Simulation summary

Q: What does DFT (r2SCAN) give for Ag6Re2O8TeSe (P21) (remark: no self-trapped carrier was found)?
A: The electron self-trapping energy is 0.00 eV.